| crystal | space group | case | theory | remark | result |
|---|---|---|---|---|---|
| hexagonal CdTa₃B₈ | P6/mmm | - | HSE06 | - | calculated band gap 0.00 eV |
| tetragonal BeCdO₂ | I4̄2d | P = 1.5 GPa | SOGGA | - | volume 10.2 Å³ per atom |
| Mg4TeSe3 | Pm-3m | -1% biaxial strain in the (111) plane | r2SCAN | - | lowest optical phonon at the zone centre (negative if imaginary) 63.37 cm⁻¹ |
| tetragonal ordered YSc₀.₅In₀.₅N₂ | P4/mmm | - | M06-2X | doubtful | calculated band gap 3.92 eV |
| tetragonal NiAgCu₂ | P4mm | - | SG4 | - | resistivity times mean free path, ρλ (in the basal plane) 8.373 10⁻¹⁶ Ω m²; resistivity times mean free path, ρλ (along c) 9.591 10⁻¹⁶ Ω m² |
| rhombohedral ordered Cd₀.₈Zn₀.₂S₀.₈Se₀.₂ | R3m | - | LDA | - | volume 23.9 Å³ per atom |
| orthorhombic CoPt₂Cu | Pmmm | - | HISS | - | density of states within about 0.2 eV of the Fermi level 0.296 states/eV per atom; spin polarisation near the Fermi level -17.03 %; largest spin moment on one atom 2.548 μB |
| orthorhombic Ni₂CuAl | Pmmm | - | WC | - | density of states within about 0.2 eV of the Fermi level 0.348 states/eV per atom; mean Fermi velocity 5.616 10⁵ m/s; energy relative to the P4/mmm structure 48.56 meV/atom |